DFT results

formula, space group, system, method, remark, result, measured
trigonal InGa5PAs5, "P3m1, no. 156", "point defect Si_As (site 4 of 5), 1 in 15", GGA-PBEsol, -, lattice constant a 4.017 Å; lattice constant c 19.79 Å; mean distance from the doped site to its 4 nearest neighbours 2.385 Å; change in volume per atom -0.314 %, -
CdHgS2, Pca21, "(100) surface, 3.6 Å film", r²SCAN, -, mean distance to the nearest neighbour 2.464 Å; distance between the film's outermost nuclei 1.801 Å; shortest distance between two atoms 2.463 Å, -
Hg2AsI, R3m, -, GGA-PBEsol, -, density of states within about 0.2 eV of the Fermi level 0.094 states/eV per atom, -
ZrSb, -, "(001) film, about 8 Å thick", GGA-PBE, -, density of states within about 0.2 eV of the Fermi level 0.553 states/eV per atom, -
TaWSe4, P-6m2, "neutral Ta vacancy, 24-atom cell, from the pure elements", r2SCAN+rVV10, doubtful: it includes the strain energy of another functional's geometry, formation energy 4.00 eV, -
Rh2O3(III)-type In2O3, -, "point defect V_In^{0} (site 1 of 2), 40-atom cell", r²SCAN, -, theoretical widest gap near the Fermi level 0.507 eV; theoretical gap between filled and empty levels 0.130 eV, undoped In2O3 (Ia-3): band gap = 2.8 eV (indirect)
Ag3Sn, -, "(100) film, about 7 Å thick, with Pd for the outermost Ag", GGA-PBEsol, doubtful, work function 4.61 eV, -
hexagonal ZrTi3 (0001) surface, "P63/mmc, no. 194", 7.0 Å film, PET-MAD-S 1.6 (machine-learned potential), -, surface energy 2.12 J/m2, -
orthorhombic Ta2VC3 (010) surface, "Immm, no. 71", 10.9 Å film, GGA-PBE, -, work function 3.94 eV, -
monoclinic Tl3Ga3Se5Te, "Cm, no. 8", -, r2SCAN+D4, -, formation energy -0.44 eV/atom, -
monoclinic WMoO6, "Pm, no. 6", "sheet, 1 layer", vdW-DF-C09, -, cleavage energy 0.56 J/m2, -
HfReS2Se2, P-6m2, "neutral S-on-Se antisite, 24-atom cell", DFT-LDA, -, density of states within about 0.4 eV of the Fermi level 0.432 states/eV per atom, -
W2SeTe3, Pm, "sheet, 2 layers", PBE+D3(BJ), -, cleavage energy 0.52 J/m2, -
C15 TiCo2, -, "point defect Mo_Ti, 1 in 8", WC, -, density of states within about 0.4 eV of the Fermi level 1.428 states/eV per atom; largest spin moment on one atom 0.003 μB, -
orthorhombic InGaPAs (100) surface, "Pmn21, no. 31", 8.3 Å film, DFT-LDA, -, ionization energy 5.27 eV, -
rhombohedral MnVN2, "R-3m, no. 166", -, GGA-PBE, -, theoretical band gap 0.00 eV, -
A15 Ti3Au, -, "point defect Ag_Au, 1 in 8", r²SCAN, -, substitution energy 1.66 eV, -
trigonal Pd5Ni, "P-3m1, no. 164", -, MEAM (force field), -, elastic constant C44 45.89 GPa; Poisson's ratio (Hill average) 0.372; longitudinal speed of sound in a polycrystal 4.800 km/s; transverse speed of sound in a polycrystal 2.166 km/s; elastic Debye temperature 300.2 K, -
monoclinic Al3Ga3As2P4, "Cm, no. 8", -, PET-MAD-S 1.6 (machine-learned potential), -, bulk modulus 74 GPa, -
BaAg2SnSe4, I222, "(010) surface, 3.9 Å film", PET-MAD-S 1.6 (machine-learned potential), -, surface energy 0.27 J/m2, -
C40 TaGe2 (0001) surface, -, 6.7 Å film, GGA-PBEsol, -, density of states within about 0.2 eV of the Fermi level 0.949 states/eV per atom, -
orthorhombic TiMoSi2 (100) surface, "Pmn21, no. 31", 5.9 Å film, GGA-PBEsol, -, work function 4.49 eV, -
rhombohedral SnZnSe2, "R3m, no. 160", "sheet, 1 layer", PBE+D3(BJ), -, cleavage energy 0.36 J/m2, -
InGa2Al3Te6, -, sheet, PBEsol+D3, doubtful, ionization energy 5.17 eV, -
hexagonal BAs, "P-6m2, no. 187", "sheet, 1 layer", rev-vdW-DF2, -, mean distance to the nearest neighbour 1.946 Å; height between the outermost atoms 0.000 Å; lattice constant a 3.371 Å, -
Sn3SiGe4, P-43m, "Ga substituting for Sn, 1 in 12", r²SCAN, doubtful, density of states within about 0.4 eV of the Fermi level 0.118 states/eV per atom, -
rhombohedral Co4GeSi3, "R3, no. 146", "point defect N_i^{0}, 32-atom cell", GGA-PBEsol, -, theoretical gap between filled and empty levels 0.000 eV, -
InAlPSb, P3m1, "(11-20) surface, 6.4 Å film", GGA-PBEsol, -, surface energy 0.59 J/m2, -
trigonal Ge3SSeTe, "P3m1, no. 156", -, GGA-PBEsol, -, lattice constant a 3.964 Å; lattice constant c 9.644 Å; density 5.778 g/cm³; mean distance to the nearest neighbour 2.764 Å; shortest distance between two atoms 2.701 Å, -
La2C2IBr, Cm, "sheet, 1 layer", PBE+D3(BJ), -, density of states within about 0.2 eV of the Fermi level 0.334 states/eV per atom, -
monoclinic HfZrO4, "P21/c, no. 14", -, LAK, -, mean electron effective mass 0.86 m_e, -
hexagonal InGaSSe, "P63mc, no. 186", -, MACE-MPA-0+D3(BJ) (machine-learned potential), without LO-TO splitting, highest zone-center phonon frequency 300 cm-1, -